Q: What does r2SCAN give for the recoil ejection of F from the surface of fluorinated bixbyite In2O3(111), with 10.1 F per nm² (kick along the outward normal to the F atom, which has 2 F-In bonds to the surface and lies 0.39 Å below the highest atom, 1.78 nm² cell at 0 K)?
A: The mean F–In anchoring bond length, pre-kick is 2.15 Å, the QTAIM charge of the kicked F atom prior to the kick is -0.74 e and the average QTAIM charge of the In atoms directly bonded to it before the impulse is 2.08 e.